Calculated properties

compound	symmetry	case	method	remark	result
Ga2 La1	Fd-3m, no. 227	Pb_Ga, doped with 3.12% lead	HSE06	-	N(E) within ~0.4 eV of EF 0.397 states/eV per atom
ordered HfPtS1.5Se2.5	Cm, no. 8	-	rVV10	-	volume per atom 22.8 A^3/atom
MgPtPdGe	F-43m	(110) surface, 8.8 Å film	r2SCAN+rVV10	-	electron work function 4.35 eV
Ta2VO6	C2/m	-	r2SCAN	-	maximum atom-resolved spin moment 2.376 μB
Pd1 V7	I4/mmm, no. 139	-	r2SCAN+rVV10	-	N(E) within ~0.4 eV of EF 0.984 states/eV per atom
Pt2 Sc1 Y1	Fm-3m, no. 225	Nb_Sc, 1/8 substitution	r2SCAN+rVV10	-	energy of substitution 2.35 eV
C1 Si4	C2/m, no. 12	-	SCAN+rVV10	-	N(E) within ~0.4 eV of EF 0.115 states/eV per atom
CsBiNb2O7	Pmc21	N substituting for O (site 4 of 4), 1 in 28	HSE06	doubtful	calculated width of the largest electronic gap close to EF 1.922 eV
Ir3 Ti4	P-1, no. 2	V_Ir^0 (site 2 of 3), 28-atom supercell	LDA	-	N(E) within ~0.4 eV of EF 0.834 states/eV per atom
Sb8 Se2 Te1	C2/m, no. 12	-	r2SCAN+rVV10	-	volume per atom 30.0 A^3/atom
Ag1 As2 Cu1 Ga4 Te4	C222, no. 21	-	HSEsol	-	calculated band gap Eg 0.60 eV
Bi1 Cs1 Ga1 H1 (11-20) surface	P3m1, no. 156	6.8 Å thick	PBEsol	-	specific surface energy 0.34 J/m²
C15 NbCr2	-	Sn_Nb, 1/8 substitution	LDA (VWN)	-	N(E) within ~0.4 eV of EF 1.002 states/eV per atom
Hf1 Mo1 Si4 (110) surface	P4/mmm, no. 123	6.8 Å thick	PBEsol	-	specific surface energy 2.01 J/m²
Cd3ZnO4	Pmn21	Sb substituting for Zn, 1 in 4	PET-OMat-S (machine-learned potential)	-	energy of substitution 0.96 eV
In4GaAl3N8	Pm	neutral In vacancy (site 4 of 4), 32-atom cell	r2SCAN+rVV10	-	cell spin magnetic moment 3 μB; maximum atom-resolved spin moment 0.613 μB